Simulation summary

DFT-r2SCAN predicts that body-centered tetragonal In (pressure: 1 GPa) has a (ρλ)_ab of 6.743 10⁻¹⁶ Ω m² and a product of resistivity and electron mean free path along the c direction of 7.579 10⁻¹⁶ Ω m².
DFT-r2SCAN gives AlB2-type B₂Nb (space group P6/mmm) a (ρλ)_ab of 6.129 10⁻¹⁶ Ω m² and a product of resistivity and electron mean free path along the c direction of 5.844 10⁻¹⁶ Ω m².
DFT-PBEsol gives WMo2 (space group I4/mmm) (on the lattice of TiMo2) a (ρλ)_ab of 6.581 10⁻¹⁶ Ω m² and a product of resistivity and electron mean free path along the c direction of 6.375 10⁻¹⁶ Ω m².
DFT-r2SCAN gives CPVW (space group R3m) a (ρλ)_ab of 10.67 10⁻¹⁶ Ω m² and a product of resistivity and electron mean free path along the c direction of 20.72 10⁻¹⁶ Ω m².
DFT-r2SCAN predicts that W2Al3 (space group I4/mmm) has a (ρλ)_ab of 12.06 10⁻¹⁶ Ω m², a product of resistivity and electron mean free path along the c direction of 17.43 10⁻¹⁶ Ω m² and an isotropic Poisson ratio (VRH) of 0.309.
DFT-PBEsol predicts that ScIrSi3 (space group I4mm) has a (ρλ)_ab of 19.20 10⁻¹⁶ Ω m², a product of resistivity and electron mean free path along the c direction of 19.80 10⁻¹⁶ Ω m², an isotropic Poisson ratio (VRH) of 0.362, a polycrystalline longitudinal elastic wave velocity vl of 5.409 km s⁻¹, an aggregate shear-wave velocity VS of 2.514 km s⁻¹ and a θD from the mean sound velocity of 334.2 K.
PBE+D3(BJ) predicts that fcc Ca (space group Fm-3m) (-1.5% biaxial strain in the (001) plane) has a (ρλ)_ab of 12.43 10⁻¹⁶ Ω m², a product of resistivity and electron mean free path along the c direction of 12.51 10⁻¹⁶ Ω m², an E(ε) − E(0) of 1.141 meV/atom and a mean in-plane stress (negative in compression) of -0.302 GPa.
DFT-PBEsol gives Ta (space group Im3̄m) (biaxial ε∥ = -0.75%, (001) plane) a (ρλ)_ab of 4.056 10⁻¹⁶ Ω m², a product of resistivity and electron mean free path along the c direction of 4.227 10⁻¹⁶ Ω m², an E(ε) − E(0) of 1.616 meV/atom and a mean in-plane stress (negative in compression) of -1.916 GPa.
DFT-PBE gives alpha-Ti (space group P6₃/mmc) a (ρλ)_ab of 12.65 10⁻¹⁶ Ω m² and a product of resistivity and electron mean free path along the c direction of 10.17 10⁻¹⁶ Ω m².
DFT-PBEsol predicts that white tin (Sn) ((001) biaxial strain, ε∥ = -2.4%, ε⊥ = 0) has a (ρλ)_ab of 7.888 10⁻¹⁶ Ω m², a product of resistivity and electron mean free path along the c direction of 8.938 10⁻¹⁶ Ω m², an E(ε) − E(0) of 15.21 meV/atom and a mean in-plane stress (negative in compression) of -4.108 GPa.
DFT-PBEsol gives C₃Nb₂Ti (space group P3̄m1) a (ρλ)_ab of 9.191 10⁻¹⁶ Ω m², a product of resistivity and electron mean free path along the c direction of 8.709 10⁻¹⁶ Ω m², an isotropic Poisson ratio (VRH) of 0.213, a polycrystalline longitudinal elastic wave velocity vl of 9.150 km s⁻¹, an aggregate shear-wave velocity VS of 5.522 km s⁻¹ and a θD from the mean sound velocity of 826.0 K.
RPBE predicts that Cu (space group Fm3̄m) (biaxial ε∥ = -1.6%, (001) plane) has a (ρλ)_ab of 6.935 10⁻¹⁶ Ω m², a product of resistivity and electron mean free path along the c direction of 6.782 10⁻¹⁶ Ω m², an E(ε) − E(0) of 2.109 meV/atom and a mean in-plane stress (negative in compression) of -2.229 GPa.